Simulation summary

Calculations on Sr3ZnSi2O8 (C2/c) with r2SCAN yield a calculated lowest direct bandgap of 5.10 eV.
With r2SCAN, we obtain for LuPd2CdSb2 (R3m) a V/N of 22.5 Å³/atom.
Calculations on NaMo2SbO8 (C2) with r2SCAN yield a magnetization M of 0.00 μB per atom.
With r2SCAN, we obtain for CaLa4Ti4O15 (P-3c1) a V/N of 12.1 Å³/atom.
Calculations on Pb2UO5 (C2/c) with r2SCAN yield a ρ of 8.88 g cm⁻³ and a cohesive energy (E_coh) of 5.48 eV/atom.
With r2SCAN, we obtain for Ru2BeSi (Fm-3m) a ρ of 8.63 g cm⁻³, an energy relative to competing phases of -17 meV atom⁻¹, a cohesive energy (E_coh) of 5.83 eV/atom and a density of states at the Fermi level of 0.63 per eV per atom.
Calculations on Bi2HgSe2Cl4 (C2/m) with r²SCAN, of the electrons alone, at long wavelengths yield a n of 2.500 and a Δn of 0.454.
With r²SCAN, of the electrons alone, at long wavelengths, we obtain for NdTiO2N (P212121) a n of 2.671 and a Δn of 0.318.
Calculations on Rb2Au3Bi (R3m) with HSE06 yield a calculated band-gap energy of 0.00 eV.
Calculations on PdPS (palladium phosphide sulfide) (Pbcn) with r2SCAN yield a ΔHf of -0.51 eV/atom.
With HSE06, we obtain for NaZnP (P213) a calculated lowest direct bandgap of 2.31 eV.
Calculations on KYTe2 (R-3m) (temperature: 600, bands: hse06, doping: 20) with r²SCAN's bands fitted to HSE06's (with spin-orbit coupling) yield a bandgap of the input band structure (HSE06 with spin-orbit coupling, negative if the bands overlap) of 1.66 eV.
With HSE06, we obtain for wollastonite (calcium metasilicate) (P-1) a calculated lowest direct bandgap of 6.82 eV.
With r2SCAN, we obtain for NaAuSe (Cmcm) a magnetization M of 0.00 μB per atom.
Calculations on RbYTe2 (P63/mmc) with HSE06 yield a calculated band-gap energy of 2.10 eV.
Calculations on NdNiAs (P63/mmc) with r2SCAN yield a ρ of 7.87 g cm⁻³, an energy relative to competing phases of 40 meV atom⁻¹ and a density of states at the Fermi level of 0.44 per eV per atom.